- Ba12Sr10CaMg intermetallic [C2/m]: EV93 density of states within about 0.4 eV of the Fermi level 1.591 states/eV per atom
- Ta4NbWP6 [Imm2], neutral P vacancy (next to 1 Nb and 5 Ta), 36-atom cell: GGA-PBEsol density of states within about 0.4 eV of the Fermi level 0.352 states/eV per atom
- MgVRuCo intermetallic [F-43m], neutral Va_Ru, 32-atom simulation cell: r²SCAN (remark: doubtful: the average over energy may be far from the value at the Fermi level itself, and can even change the other way) density of states within about 0.4 eV of the Fermi level 0.449 states/eV per atom
- Hf2NiSi3 [Fmmm], Ge substituting for Si (site 1 of 2), 1 in 18: N12 density of states within about 0.4 eV of the Fermi level 0.267 states/eV per atom
- Al4N2PAs [R3m], Hg_Al (site 4 of 4), 1 in every 16 substituted: r²SCAN density of states within about 0.4 eV of the Fermi level 0.084 states/eV per atom
- Ba3Sn8Bi [P3m1], Pb substituting for Sn (next to 6 Sn), 4.17% Pb: r²SCAN density of states within about 0.4 eV of the Fermi level 0.417 states/eV per atom
- Y2VIr3 intermetallic [R-3m], neutral Va_Y, 24-atom simulation cell: HSE density of states within about 0.4 eV of the Fermi level 0.473 states/eV per atom
- Hf2PdCu2 intermetallic [P4/mbm], Ag_Pd, 1 in every 6 substituted: r²SCAN density of states within about 0.4 eV of the Fermi level 0.714 states/eV per atom
- TaRu5Al4 intermetallic [P4/mmm], neutral Ru_Ta, 40-atom simulation cell: SG4 density of states within about 0.4 eV of the Fermi level 0.682 states/eV per atom
- Ti4V2C3N3 [P4mm], neutral Ti vacancy (site 2 of 4), 48-atom cell: r²SCAN+D3(BJ)-ATM density of states within about 0.4 eV of the Fermi level 0.392 states/eV per atom
- IrPdNi2Si2 (iridium palladium nickel silicide) [P4mm], Bi_Si (next to 1 Ir, 4 Ni and 4 Pd), 1 in every 8 substituted: HISS density of states within about 0.4 eV of the Fermi level 0.208 states/eV per atom
- Pt2CuAl3 intermetallic [P-4m2]: HSE density of states within about 0.4 eV of the Fermi level 0.320 states/eV per atom
- TaRhNi2 intermetallic [Amm2], neutral C_i, 32-atom simulation cell: r²SCAN density of states within about 0.4 eV of the Fermi level 0.493 states/eV per atom
- TlAuSe (thallium gold selenide) [C2/m]: GGA-PBEsol density of states within about 0.4 eV of the Fermi level 0.138 states/eV per atom
- NbPd2Al [P4/mmm], Hg substituting for Al, 1 in 8: GGA-PBEsol (remark: doubtful: the average over energy may be far from the value at the Fermi level itself, and can even change the other way) density of states within about 0.4 eV of the Fermi level 0.609 states/eV per atom
- Al4Hf2ZrC6 (aluminum hafnium zirconium carbide) [R3m], N_C (site 2 of 6), 1 in every 24 substituted: GGA-PBEsol density of states within about 0.4 eV of the Fermi level 0.116 states/eV per atom
- Ca2MgCu4Ga3 intermetallic [C222]: HSE density of states within about 0.4 eV of the Fermi level 0.379 states/eV per atom
- MnFeCo2Ni4 intermetallic [P4/mmm], Pt_Co (next to 4 Mn and 8 Ni), 1 in every 8 substituted: GGA-PBEsol density of states within about 0.4 eV of the Fermi level 1.037 states/eV per atom, spin polarisation near the Fermi level -10.67 %, net spin moment of the cell 42.8 μB, largest spin moment on one atom 2.932 μB
- NiAsS [P213], neutral S-on-Ni antisite, 24-atom cell: BEEF-vdW density of states within about 0.4 eV of the Fermi level 0.494 states/eV per atom
- Pt5S4Se3Te3 [P3m1], neutral Se_Pt (site 1 of 5), 45-atom simulation cell: r²SCAN+D3(BJ)-ATM (remark: doubtful: the average over energy may be far from the value at the Fermi level itself, and can even change the other way) density of states within about 0.4 eV of the Fermi level 0.224 states/eV per atom
- ZrPt3S2Se6 [P3m1], neutral S_Se (site 1 of 6), 36-atom simulation cell: rev-vdW-DF2 density of states within about 0.4 eV of the Fermi level 0.202 states/eV per atom
- Ir4CoRu4 intermetallic [Imm2]: r²SCAN density of states within about 0.4 eV of the Fermi level 0.921 states/eV per atom
- Zr3Mo3N4 (zirconium molybdenum nitride) [R32], neutral H_i, 40-atom simulation cell: optB88-vdW density of states within about 0.4 eV of the Fermi level 0.522 states/eV per atom
- BaRh2Si2 (barium rhodium silicide) [P2_1/c]: HSE density of states within about 0.4 eV of the Fermi level 0.239 states/eV per atom